formula	space group	method	result
MnCu$_5$Ga$_2$	P4/mmm, No. 123	r²SCAN + spin-orbit coupling	magnetocrystalline anisotropy energy per unit volume 0.030 MJ/m³; magnetocrystalline anisotropy (MCA) 0.019 meV per magnetic atom
Pd$_2$Pt	I4/mmm, No. 139	r²SCAN + spin-orbit coupling	magnetocrystalline anisotropy energy per unit volume 0.51 MJ/m³; magnetocrystalline anisotropy (MCA) 0.048 meV per magnetic atom
Co3Pd	P63/mmc	r²SCAN + spin-orbit coupling	magnetocrystalline anisotropy energy per unit volume -2.73 MJ/m³; magnetocrystalline anisotropy (MCA) -0.27 meV per magnetic atom
Fe$_5$Pd$_6$Au	Immm, No. 71	r²SCAN + spin-orbit coupling	magnetocrystalline anisotropy energy per unit volume 0.038 MJ/m³; magnetocrystalline anisotropy (MCA) 0.0080 meV per magnetic atom
Ni5PtAl2	Pbam	r²SCAN + spin-orbit coupling	magnetocrystalline anisotropy energy per unit volume 0.096 MJ/m³; magnetocrystalline anisotropy (MCA) 0.011 meV per magnetic atom
MgTi$_2$Ni$_3$	P4/mmm, No. 123	r²SCAN + spin-orbit coupling	magnetocrystalline anisotropy energy per unit volume -0.034 MJ/m³; magnetocrystalline anisotropy (MCA) -0.018 meV per magnetic atom
tetragonal Sc2CoNiC	P4/mmm	r²SCAN + spin-orbit coupling	magnetocrystalline anisotropy energy per unit volume 0.38 MJ/m³; magnetocrystalline anisotropy (MCA) 0.084 meV per magnetic atom; anisotropy field 4.5 T; magnetic hardness parameter 3.30; BH_max limit 9 kJ/m³
MnNbO$_3$F	P2$_1$/m, No. 11	r²SCAN + spin-orbit coupling	magnetocrystalline anisotropy energy per unit volume 0.014 MJ/m³; magnetocrystalline anisotropy (MCA) 0.0066 meV per magnetic atom
NiPd	Cmcm, No. 63	r²SCAN + spin-orbit coupling	magnetocrystalline anisotropy energy per unit volume 0.070 MJ/m³; magnetocrystalline anisotropy (MCA) 0.011 meV per magnetic atom
NbCoRu$_2$	Amm2, No. 38	r²SCAN + spin-orbit coupling	magnetocrystalline anisotropy energy per unit volume 0.44 MJ/m³; magnetocrystalline anisotropy (MCA) 0.15 meV per magnetic atom
Mn$_2$CuGa$_4$	I4/mmm, No. 139	r²SCAN + spin-orbit coupling	magnetocrystalline anisotropy energy per unit volume 0.26 MJ/m³; magnetocrystalline anisotropy (MCA) 0.087 meV per magnetic atom; anisotropy field 0.98 T; magnetic hardness parameter 0.85; BH_max limit 92 kJ/m³
Ni$_2$Pt$_2$Cu	Immm, No. 71	r²SCAN + spin-orbit coupling	magnetocrystalline anisotropy energy per unit volume 0.74 MJ/m³; magnetocrystalline anisotropy (MCA) 0.15 meV per magnetic atom; anisotropy field 4.6 T; magnetic hardness parameter 2.41; BH_max limit 32 kJ/m³